We ran rev-vdW-DF2 on solid Mn(C7H11)(CO)3 (C7H11 has SMILES C=C(C)[CH-]C(=C)C) (molecular crystal, space group P21/m, 2 formula units per primitive cell) and found that its average length of the Mn–C bonds is 2.031 angstrom, its minimum intermolecular O–H distance is 2.42 angstrom, its minimum intermolecular C–H distance is 2.99 angstrom, its shortest intermolecular d(C···C) is 3.56 angstrom and its minimum intermolecular Mn–C distance is 4.38 angstrom.